Simulation summary

When an O atom (bonded to 3 In; 3.14 Å from the defect) at an O vacancy (charge 0; the missing O was bonded to 4 In; nearest metals In at 1.9 Å, In at 2.1 Å, In at 2.3 Å, In at 2.8 Å and In at 3.9 Å) in amorphous In2O3 is calculated with r²SCAN (remark: such values missed their lab check; a learned potential made the glass; the structure isn't a minimum in HSE06; it may ionize in a larger cell), the ¹⁷O QCC (C_Q) is 5.69 MHz and the quadrupole asymmetry parameter η is 0.40.

When an O atom (bonded to 3 In and 1 Zn; 3.34 Å from the defect) at an O vacancy holding one H (charge -1; as H on metal; the missing O was bonded to 3 In and 1 Zn; nearest metals In at 2.0 Å, In at 2.0 Å, Zn at 2.3 Å, In at 2.5 Å and In at 3.7 Å) in amorphous InGaZnO_x (In/Ga/Zn molar ratio 5/1/3) is calculated with HSE06 on r2SCAN geometries (remark: such values missed their lab check; a learned potential made the glass; it may ionize in a larger cell; metals trap two of the electrons, and in HSE06 such forms are almost never as stable as charge +1), the ¹⁷O QCC (C_Q) is -3.16 MHz.

We ran LAK on r2SCAN geometries on an O atom (bonded to 2 Ga and 1 Zn; to 2 Ga without the defect; 3.09 Å from the defect) at an O vacancy holding one H (charge -1; as H on metal; the missing O was bonded to 3 Ga; nearest metals Ga at 1.5 Å, Ga at 2.0 Å, Zn at 2.7 Å, Ga at 2.8 Å and Zn at 3.4 Å) in non-crystalline Ga-Zn oxide of metal composition Ga:Zn = 2:1 (remark: such values missed their lab check; a learned potential made the glass; metals trap two of the electrons) and found that its ¹⁷O QCC (C_Q) is -3.81 MHz.

We ran r²SCAN on an O atom (bonded to 4 In; to 3 In without the defect; 2.74 Å from the defect) at an O vacancy holding two H (charge 0; as two H on metals; the missing O was bonded to 1 In and 2 Zn; nearest metals Zn at 1.9 Å, In at 2.1 Å, Zn at 2.1 Å, Zn at 2.8 Å and Zn at 3.0 Å) in amorphous InGaZnO_x (In/Ga/Zn molar ratio 5/1/6) (remark: such values missed their lab check; a learned potential made the glass; includes a lasting rearrangement of the glass) and found that its ¹⁷O QCC (C_Q) is 3.22 MHz and its quadrupole asymmetry parameter η is 0.13.

We ran r2SCAN with semicore states on an O atom (bonded to 1 In and 2 Ga at 1.80 to 2.18 Å) (the highest in coupling of 3 such) in non-crystalline In-Ga oxide of metal composition In:Ga = 1:5 (sample 4, generated by quenching, no defect introduced) (remark: such values missed their lab check; a learned potential made the glass) and found that its ¹⁷O QCC (C_Q) is 5.31 MHz.

When an O atom (bonded to 2 In and 2 Ga; 3.31 Å from the defect) at interstitial H (charge +1; as a hydroxyl; nearest metals Ga at 2.4 Å, Ga at 2.6 Å, Ga at 2.6 Å, In at 2.6 Å and In at 2.9 Å) in amorphous InGaZnO_x (In/Ga/Zn molar ratio 3/2/1) is calculated with r²SCAN (remark: such values missed their lab check; a learned potential made the glass), the ¹⁷O QCC (C_Q) is 3.59 MHz and the quadrupole asymmetry parameter η is 0.41.

We ran r²SCAN on an O atom (bonded to 3 In and 1 Ga; 3.77 Å from the defect) at interstitial H (charge -1; as H on metal; nearest metals In at 1.8 Å, In at 1.9 Å, In at 2.9 Å, In at 3.2 Å and In at 3.3 Å) in non-crystalline In-Ga oxide of metal composition In:Ga = 3:1 (remark: such values missed their lab check; a learned potential made the glass; usually not the lowest form at this charge; the sign means little, as η is near 1) and found that its ¹⁷O QCC (C_Q) is -1.63 MHz and its quadrupole asymmetry parameter η is 0.94.

When an O atom (bonded to 2 In and 2 Ga at 1.83 to 2.39 Å) in amorphous InGaZnO4 generated with a cooling rate of 3 K/ps (sample 6, generated by quenching, no defect introduced) is calculated with LAK on r2SCAN geometries (remark: such values missed their lab check; a learned potential made the glass), the ¹⁷O QCC (C_Q) is -3.14 MHz.

When an O atom (bonded to 2 In and 3 Zn; 3.58 Å from the defect) at interstitial H (charge +1; as a hydroxyl; nearest metals Zn at 2.5 Å, Zn at 2.5 Å, Zn at 2.7 Å, Zn at 2.7 Å and In at 2.8 Å) in non-crystalline In-Zn oxide of metal composition In:Zn = 1:2 is calculated with HSE06 on r2SCAN geometries (remark: such values missed their lab check; a learned potential made the glass), the ¹⁷O QCC (C_Q) is 3.23 MHz.

When an O atom (bonded to 1 Ga and 3 Zn; 3.93 Å from the defect) at an O vacancy holding one H (charge -1; as H on metal; the missing O was bonded to 1 Ga and 3 Zn; nearest metals Ga at 1.6 Å, Zn at 1.7 Å, Zn at 2.1 Å, Zn at 2.2 Å and Zn at 3.0 Å) in non-crystalline Ga-Zn oxide of metal composition Ga:Zn = 1:5 is calculated with HSE06 on r2SCAN geometries (remark: such values missed their lab check; a learned potential made the glass; it may ionize in a larger cell; metals trap two of the electrons, and in HSE06 such forms are almost never as stable as charge +1), the ¹⁷O QCC (C_Q) is -3.81 MHz.

When an O atom (bonded to 1 In and 2 Ga at 1.84 to 2.15 Å) in amorphous InGaZnO_x (In/Ga/Zn molar ratio 1/4/1) (sample 8, generated by quenching, no defect introduced) is calculated with LAK on r2SCAN geometries (remark: such values missed their lab check; a learned potential made the glass), the ¹⁷O QCC (C_Q) is 5.96 MHz.

We ran LAK on r2SCAN geometries on an O atom (bonded to 3 In and 1 Zn; 1.74 Å from the defect) at an O vacancy holding two H (charge +2; as one H on metal and a hydroxyl; the missing O was bonded to 2 In and 2 Zn; nearest metals In at 2.1 Å, In at 2.2 Å, Zn at 2.6 Å, Zn at 3.1 Å and Zn at 3.2 Å) in amorphous InGaZnO_x (In/Ga/Zn molar ratio 2/1/3) (remark: such values missed their lab check; a learned potential made the glass) and found that its ¹⁷O QCC (C_Q) is -1.33 MHz.

We ran LAK on r2SCAN geometries on an O atom (bonded to 2 In and 2 Zn; 3.40 Å from the defect) at an O vacancy holding one H (charge -1; as H on metal; the missing O was bonded to 1 In and 3 Zn; nearest metals Zn at 1.6 Å, Zn at 1.9 Å, In at 2.1 Å, Zn at 2.5 Å and Zn at 3.1 Å) in non-crystalline In-Zn oxide of metal composition In:Zn = 1:5 (remark: such values missed their lab check; a learned potential made the glass; it may ionize in a larger cell; metals trap two of the electrons, and in HSE06 such forms are almost never as stable as charge +1; the sign means little, as η is near 1) and found that its ¹⁷O QCC (C_Q) is -2.47 MHz.

When an O atom (bonded to 2 In and 1 Ga; to 3 In and 1 Ga without the defect; 2.47 Å from the defect) at interstitial H (charge +1; as a hydroxyl; nearest metals In at 2.5 Å, In at 2.6 Å, In at 2.8 Å, Ga at 2.9 Å and In at 3.0 Å) in non-crystalline In-Ga oxide of metal composition In:Ga = 2:1 is calculated with LAK on r2SCAN geometries (remark: such values missed their lab check; a learned potential made the glass; includes a lasting rearrangement of the glass), the ¹⁷O QCC (C_Q) is -2.89 MHz.

When an O atom (bonded to 2 In and 1 Zn; to 3 In without the defect; 2.48 Å from the defect) at an O vacancy (charge +2; the missing O was bonded to 2 In and 2 Zn; nearest metals Zn at 2.0 Å, In at 2.2 Å, Zn at 2.3 Å, In at 2.4 Å and In at 3.6 Å) in non-crystalline In-Zn oxide of metal composition In:Zn = 2:1 is calculated with HSE06 on r2SCAN geometries (remark: such values missed their lab check; a learned potential made the glass; includes a lasting rearrangement of the glass), the ¹⁷O QCC (C_Q) is -4.36 MHz.

We ran LAK on r2SCAN geometries on an O atom (bonded to 1 Ga and 3 Zn; 2.54 Å from the defect) at interstitial H (charge -1; as H on metal; nearest metals Zn at 1.6 Å, Ga at 1.8 Å, Zn at 2.4 Å, Ga at 3.0 Å and Zn at 3.1 Å) in non-crystalline Ga-Zn oxide of metal composition Ga:Zn = 1:1 (remark: such values missed their lab check; a learned potential made the glass; usually not the lowest form at this charge) and found that its ¹⁷O QCC (C_Q) is -2.13 MHz.